Simulation summary

Formula & Functional & Minimum interfacial distance [Å] & Interfacial dipole energy [eV] \\
\hline
P4/mbm Hf3Ge2(110) on top of F-43m AlSb(110) & r2SCAN+rVV10 & 2.48 & 0.00974 \\
Fm-3m Au(111) on top of F-43m BeTe(111)A, coincidence cell 4 & r2SCAN+rVV10 & 2.32 & -0.780 \\